Calculations on PtAg3 in Pm-3m, No. 221 with r²SCAN yield a λep⟨(ħω)²⟩ with the r²SCAN functional of 25 meV² and a logarithmic average phonon frequency ω_log in r2SCAN of 11.8 meV.
With r²SCAN, we obtain for TiAs2 (titanium diarsenide) in Pnnm, No. 58 a λep⟨(ħω)²⟩ with the r²SCAN functional of 107 meV² and an Allen–Dynes logarithmic average frequency of 20.1 meV.
With r²SCAN, we obtain for Dy3P2Se in P-3m1, No. 164 a λep⟨(ħω)²⟩ with the r²SCAN functional of 89 meV² and an Allen–Dynes logarithmic average frequency of 17.5 meV.
With r²SCAN, we obtain for L21 HoCu2In a λep⟨(ħω)²⟩ with the r²SCAN functional of 55 meV² and a logarithmic average phonon frequency ω_log in r2SCAN of 10.6 meV.
With r²SCAN, we obtain for Pb2La4I2Cl in P-3m1, No. 164 a λep⟨(ħω)²⟩ with the r²SCAN functional of 43 meV² and a logarithmic average phonon frequency ω_log in r2SCAN of 9.3 meV.
Calculations on DyAgIn2 in I4/mmm, No. 139 with r²SCAN yield a λep⟨(ħω)²⟩ with the r²SCAN functional of 38 meV² and a logarithmic average phonon frequency ω_log in r2SCAN of 9.4 meV.
Calculations on TbPt2Sn in P63/mmc, No. 194 with r²SCAN yield a λep⟨(ħω)²⟩ with the r²SCAN functional of 54 meV² and a logarithmic average phonon frequency ω_log in r2SCAN of 11.1 meV.
Calculations on hafnium indium carbide MAX phase in P63/mmc, No. 194 with r²SCAN yield a λep⟨(ħω)²⟩ with the r²SCAN functional of 170 meV² and a logarithmic average phonon frequency ω_log in r2SCAN of 19.3 meV.